Computed values

r²SCAN+SOC predicts that a neutral vanadium monovacancy (v_{V}) in orthorhombic TaVB3 (Cmcm) (calculated in a cell of 50 atoms) has a DOS within ~0.4 eV of EF of 0.281 states/eV per atom. DFT (r2SCAN) gives a (110) film of HfPdCu (about 7 Å thick) a DOS within ~0.2 eV of EF of 0.608 states/eV per atom. DFT-LDA gives the (100) surface of tetragonal Zr2N2O (I4/mmm) (thickness t = 10.0 Å) an ionization potential of 4.7 eV. DFT (r2SCAN) predicts that a neutral Hg-on-S antisite (Hg_{S}) (site 3 of 3) in rhombohedral HgZn3S3Se (R3m) (vs. pure elements, 32 atoms/cell) has a defect formation energy of 3.0 eV. DFT (PBEsol) predicts that the (010) surface of monoclinic Cr2Ag2SbS6 (C2/m) (thickness t = 16.1 Å) has a surface energy σ of 0.5 J/m^2. DFT (PBEsol) gives tetragonal ZrIn2Ga (I4/mmm) a Debye temperature from elastic constants of 340.4 K. HSEsol gives the (110) surface of ZrSnTe4 (Imma) (5.6 Å film) a computed band gap Eg of 0.0 eV. SevenNet-l3i5 (machine-learned potential) predicts that FeBi2F8 (C2/m) has a volume of 15 Å^3/atom. DFT (r2SCAN) gives a neutral Mo monovacancy (V_{Mo}) in tetragonal MoRh2Cu (I4/mmm) (vs. pure elements, 32 atoms/cell) a defect formation energy of 2.9 eV. HSEsol predicts that a slab cut parallel to the (010) plane of Mn2Rh3Ge (about 13 Å thick, orientation given in the ordered crystal's axes, with iron in place of the outermost manganese) has a computed band gap Eg of 0.0 eV. GAM gives Ru substituting for Ga in InGaAl2P4 (Pmm2) (1 in 4) (remark: doubtful: it includes the strain energy of another functional's geometry) an energy of substitution of 2.2 eV. vdW-DF3-opt1 gives In substituting for Ge in Cu2ZnGeTe4 (I-4) (1 in 5) (remark: doubtful: it includes the strain energy of another functional's geometry) an energy of substitution of -0.6 eV. SevenNet-0 (machine-learned potential) predicts that an As atom occupying a Sb lattice site (As_{Sb}) in tetragonal Y2Pt9Sb (P4/mmm) (1-in-4 replacement) (remark: doubtful) has an energy of substitution of 0.3 eV. r²SCAN+rVV10 gives a neutral S monovacancy (V_{S}) (4-fold site) in monoclinic MgMnBi2S4Cl2 (C2/m) (calculated in a cell of 30 atoms) (remark: not the ground state) a cell spin magnetic moment of 15 μB and a largest local spin magnetic moment μ_spin of 4.457 μB. r²SCAN+rVV10 predicts that monoclinic CrGaSe3 (Cc) has a largest local spin magnetic moment μ_spin of 3.050 μB. DFT (r2SCAN) predicts that the (10-10) surface of hexagonal Sc2Fe3Cu (P63/mmc) (thickness t = 8.3 Å) has a computed band gap Eg of 0.0 eV.